crystal  symmetry  functional  E(VB) − E(VB−1) [eV]
RbZn4AsP2  P4/mmm  DFT-r2SCAN  0.00
Ga2Ca3P4  C2/c, no. 15  DFT-r2SCAN  0.43
Sr2MgBr6  P21/c  r2SCAN+rVV10  0.03
Tl2SiF6  Fm-3m  DFT-r2SCAN  0.10
InCuGeS4  I-4, no. 82  DFT-r2SCAN  0.00
Cs3TbY2S6  C2/m  r2SCAN+rVV10  0.00
BaGeWO6  P-31c, no. 163  DFT-r2SCAN  0.14
Y2Ba3O5Cl2  I4/mmm, no. 139  DFT-r2SCAN  0.00
PmNd2Tl3Se6  C2/m, no. 12  r2SCAN+rVV10  1.03
Bi4Te2O16I2Cl2  Cc, no. 9  DFT-r2SCAN  0.00
(NH4)2PtI6  Fm-3m  r2SCAN+rVV10  0.00
Na2SnIr2S6  C2/m  DFT-r2SCAN  0.15